Computed values

r2SCAN run on CaMnCuAs₂ (No. 119) finished: density of states at the Fermi energy = 0.21 per eV per atom
r2SCAN run on Zr₂Ti₄Ga₃C₃ (No. 15) finished: density of states at the Fermi energy = 0.40 per eV per atom
r²SCAN+rVV10 run on Na₂AgUSe₄ (No. 10) finished: density of states at the Fermi energy = 0.45 per eV per atom
r2SCAN run on Ra₂CeIrO₆ (No. 225) finished: density of states at the Fermi energy = 0.41 per eV per atom
r2SCAN run on ZrPt₂Zn (No. 59) finished: density of states at the Fermi energy = 0.34 per eV per atom
r2SCAN run on LaAu₂AlSn (No. 129) finished: density of states at the Fermi energy = 0.36 per eV per atom
r2SCAN run on Ni₉Sn₂Sb (No. 123) finished: density of states at the Fermi energy = 0.32 per eV per atom
r2SCAN run on MgCu4Al8 (I4/mmm) finished: density of states at the Fermi energy = 0.23 per eV per atom